cubic double perovskite strontium aluminum tantalate, +1% uniaxial strain along [110]
functional: HSE06
computed Eg^dir: 4.749 eV
median energy of optical excitations: 10.59 eV

krypton [Fm-3m]
functional: GW (G₀W₀@HSE06)
computed Eg^dir: 11.79 eV
median energy of optical excitations: 17.46 eV
experiment: Kr (solid, Fm-3m): band gap 11.7 eV (20 K, optical absorption)